First-principles data

Gd2W3O12 (Ia-3d) was studied in r²SCAN (remark: the magnetic order is undecided), where its magnetic moment per atom equals 0.00 Bohr magnetons per atom.

Within optB86b-vdW, MgCuCsTe3 (Cmcm) is found to have a magnetic moment per atom of 0.00 Bohr magnetons per atom.

ZnSiN2 (I-42d) was studied in HSE06, where its magnetic moment per atom equals 0.00 Bohr magnetons per atom.

Within r2SCAN+rVV10, Cd2AsBr (Pmc21) is found to have a magnetic moment per atom of 0.00 Bohr magnetons per atom.

AlAgNa4Te4 (Pbca) was studied in r2SCAN+rVV10, where its magnetic moment per atom equals 0.00 Bohr magnetons per atom.

AlGa3Cu3 (P-3m1) was studied in r²SCAN, where its magnetic moment per atom equals 0.00 Bohr magnetons per atom.

Within PBEsol, RuZr3C (P4/mmm) is found to have a magnetic moment per atom of 0.00 Bohr magnetons per atom.

Within r2SCAN+U, V4BaO9 (P2/c) is found to have a magnetic moment per atom of 0.00 Bohr magnetons per atom.

Within r2SCAN+U, iron dioxide (FeO2) (I-42d) is found to have a magnetic moment per atom of 0.00 Bohr magnetons per atom.

Mg3Pb2Sr2Tl2Ge4Se16 (I-42d) was studied in HSE06, where its magnetic moment per atom equals 0.00 Bohr magnetons per atom.

Within r²SCAN, InNi3Y3Sb2 (Imm2) is found to have a magnetic moment per atom of 0.00 Bohr magnetons per atom.

Sb4Si3O12 (C2) was studied in r²SCAN, where its magnetic moment per atom equals 0.00 Bohr magnetons per atom.